{"compound": "ordered Mg0.5Cd0.5S0.75Te0.25(11-20)", "space_group": "P3m1, #156", "system": "film 10.5 angstroms in thickness", "method": "r2SCAN meta-GGA", "surface energy [J/m²]": 0.4}
{"compound": "Ba2Cd2Sb3", "space_group": "C2/m", "system": "neutral Ba vacancy (6-fold site), 28-atom cell", "method": "r2SCAN meta-GGA", "mean outward shift of the defect site's first shell of neighbours [Å]": -0.022, "largest shift of a host atom [Å]": 0.158}
{"compound": "ordered Mg0.4Cd0.6S0.2Se0.8", "space_group": "Cm, #8", "system": "neutral sulfur self-interstitial, pure-element reservoirs, 30-atom supercell", "method": "MACE-MPA-0 (machine-learned potential)", "formation energy [eV]": 1.0}
{"compound": "lutetium vanadium oxide LuVO4", "system": "(001) surface slab, thickness: approx. 8 Å, indexing: ordered cell", "method": "DFT (PBEsol)", "ionization potential [eV]": 7.3}
{"compound": "titanium iridium cobalt germanide TiIrCoGe", "space_group": "I-4m2, #119", "system": "(100) facet, film 3.8 angstroms in thickness", "method": "r2SCAN meta-GGA", "surface energy [J/m²]": 2.0}
{"compound": "hexagonal YSi2", "system": "substitutional ruthenium on the silicon site, on 1 of 16 sublattice sites", "method": "vdW-DF2", "density of states within about 0.4 eV of the Fermi level [states/eV per atom]": 0.426}
{"compound": "intermetallic Co3RhPt2Al8", "space_group": "Cm, #8", "method": "SevenNet-l3i5 (machine-learned potential)", "energy of mixing from Co2PtAl4 and Rh2PtAl4 in the R-3m structure [meV/atom]": -1.889}
{"compound": "intermetallic Pt2Ni3Al5(101)", "space_group": "P4/mmm, #123", "system": "film 8.7 angstroms in thickness", "method": "BEEF-vdW", "work function [eV]": 4.5}
{"compound": "ordered In0.25Ga0.75(100)", "space_group": "I4/mmm, #139", "system": "film 10.2 angstroms in thickness", "method": "optB88-vdW", "calculated band gap [eV]": 0.0}
{"compound": "zirconium palladium silicide ZrPd6Si4", "space_group": "P-6m2, #187", "method": "rev-vdW-DF2", "density of states within about 0.4 eV of the Fermi level [states/eV per atom]": 0.401}
{"compound": "intermetallic Ti2TaMo3", "space_group": "P3m1, #156", "method": "DFT (PBEsol)", "volume [Å³ per atom]": 16}
{"compound": "Cd2ZnSSe2(110)", "space_group": "Cmc2_1, #36", "system": "film 18.6 angstroms in thickness", "method": "HSE06 hybrid DFT", "calculated smallest direct gap [eV]": 1.733}
{"compound": "In2AlPAs2(100)", "space_group": "I-4m2, #119", "system": "film 6.2 angstroms in thickness", "method": "DFT-LDA", "remark": "doubtful: it includes the strain energy of another functional's geometry", "surface energy [J/m²]": 0.9}
{"compound": "intermetallic Mg8Au3Bi2(010)", "space_group": "Cmmm, #65", "system": "film 7.3 angstroms in thickness", "method": "WC", "density of states within about 0.2 eV of the Fermi level [states/eV per atom]": 0.450}
{"compound": "Rb2PoCl6", "space_group": "I4/m", "system": "(101) surface, 11.9 Å film", "method": "DFT (PBEsol)", "ionization potential [eV]": 6.8}
{"compound": "intermetallic CaYAgCu", "space_group": "F-43m, #216", "system": "neutral calcium vacancy, 32-atom host supercell", "method": "r2SCAN meta-GGA", "mean outward shift of the defect site's first shell of neighbours [Å]": 0.072, "largest shift of a host atom [Å]": 0.126}
{"compound": "Sr2Au3Sn4Ge", "space_group": "P-4m2", "method": "DFT (PBEsol)", "lattice constant a [Å]": 4.672, "lattice constant c [Å]": 11.38}
{"compound": "In3Te", "space_group": "R-3m", "system": "(11-20) surface, 8.2 Å film", "method": "DFT (PBEsol)", "density of states within about 0.2 eV of the Fermi level [states/eV per atom]": 0.414}
{"compound": "strontium platinum gallium germanide SrPt2GaGe", "space_group": "P4/nmm, #129", "method": "TM", "remark": "doubtful: it includes the strain energy of another functional's geometry", "formation energy [eV per atom]": -0.8}
{"compound": "magnesium boride MgB4", "space_group": "Pnma, #62", "system": "(001) facet, film 3.7 angstroms in thickness", "method": "TPSS", "remark": "doubtful: it includes the strain energy of another functional's geometry", "surface energy [J/m²]": 2.2}
{"compound": "PbCd3S4", "space_group": "Cm", "system": "N substituting for S (next to 3 Cd), 1 in 16", "method": "DFT (PBEsol)", "substitution energy [eV]": 3.1}
{"compound": "Cs4O5At", "space_group": "I4, #79", "method": "r2SCAN meta-GGA", "remark": "doubtful: the average over energy may be far from the value at the Fermi level itself, and can even change the other way", "density of states within about 0.4 eV of the Fermi level [states/eV per atom]": 0.274}
{"compound": "mercury zinc telluride HgZn2Te3", "space_group": "Cc, #9", "system": "(010) facet, film 19.8 angstroms in thickness", "method": "DFT (PBEsol)", "surface energy [J/m²]": 0.3}
{"compound": "In2Te3", "space_group": "P1", "system": "Zn substituting for In (4-fold site), 1 in 14", "measured": "undoped In2Te3 (α, F-43m): band gap = 1.1 eV (298 K)", "method": "HSE06+D3(BJ)", "calculated widest gap near the Fermi level [eV]": 0.727, "calculated gap between filled and empty levels [eV]": 0.000}